At the PBE level, the point defect Nb$_\text{Ti}$ (3-fold site) in Ti$_{3}$AlC$_{2}$ (space group P6$_{3}$/mmc, No. 194) (x_Nb = 5.56%) shows a DOS within ~0.4 eV of E$_{F}$ of 0.328 states/eV per atom. According to PBEsol, B1 VC has a DOS within ~0.4 eV of E$_{F}$ of 0.547 states/eV per atom. At the r2SCAN level, the neutral point defect W$_\text{Ti}$ (site 1 of 3) in Ti$_{3}$WAl$_{8}$ (space group Amm2, No. 38) (supercell of 36 atoms) shows a DOS within ~0.4 eV of E$_{F}$ of 0.480 states/eV per atom. According to PBEsol, the point defect Nb$_\text{Ti}$ (site 2 of 2) in Ti$_{2}$HfCN$_{2}$ (space group Imm2, No. 44) (1 out of 10) has a DOS within ~0.4 eV of E$_{F}$ of 0.341 states/eV per atom. According to vdW-DF-cx, VNbO$_{4}$ (space group F222, No. 22) has a DOS within ~0.4 eV of E$_{F}$ of 0.530 states/eV per atom, a spin polarization P close to the Fermi level of 89.64 % and a maximum local spin moment of 1.673 μ_B. According to PBE, SrMg (space group Cmmm, No. 65) has a DOS within ~0.4 eV of E$_{F}$ of 0.896 states/eV per atom. According to r2SCAN, MgAg$_{6}$Zn (space group P4/mmm, No. 123) has a DOS within ~0.4 eV of E$_{F}$ of 0.270 states/eV per atom. At the PBEsol level, CoAgAl2 (space group P4/mmm) (under -3% of biaxial strain in the (001) plane (on the ordered crystal's own axes)) shows a DOS within ~0.4 eV of E$_{F}$ of 0.405 states/eV per atom, a spin polarization P close to the Fermi level of 11.07 % and a maximum local spin moment of 0.362 μ_B. At the PBE level, ZrAlN$_{2}$ (space group P$\bar{3}$m1, No. 164) shows a DOS within ~0.4 eV of E$_{F}$ of 0.244 states/eV per atom. According to rVV10, the point defect Br$_\text{Te}$ in SnSiTe (space group P4/nmm, No. 129) (1 out of 8) has a DOS within ~0.4 eV of E$_{F}$ of 0.458 states/eV per atom. According to r2SCAN, Pb substituting for Sb in La2Sb (space group I4/mmm) (1 in 10) has a DOS within ~0.4 eV of E$_{F}$ of 1.031 states/eV per atom. According to LDA, Co$_{2}$AlGa (space group P4/mmm, No. 123) has a DOS within ~0.4 eV of E$_{F}$ of 0.480 states/eV per atom and a mixing energy relative to CoGa and CoAl in the Pm$\bar{3}$m structure of -4.069 meV/atom.